[r2SCAN] Cd2Hf2C3N8 (#166): vertical energy gap from the conduction band edge to the next band up = 0.65 eV, minimum splitting between the top two valence bands near the VBM = 0.18 eV, mh* along the lightest direction = 2.98 m0, hole effective mass in the heaviest direction = 14.05 m0, abs(Ev↑ − Ev↓) = 0.00 eV, energy separation between the highest and second-highest valence bands at the VBM k-point = 0.25 eV
[r2SCAN] HgNa2GeS4 (#31): vertical energy gap from the conduction band edge to the next band up = 1.01 eV, minimum splitting between the top two valence bands near the VBM = 0.00 eV, mh* along the lightest direction = 0.74 m0, hole effective mass in the heaviest direction = 12.73 m0, abs(Ev↑ − Ev↓) = 0.00 eV, energy separation between the highest and second-highest valence bands at the VBM k-point = 0.14 eV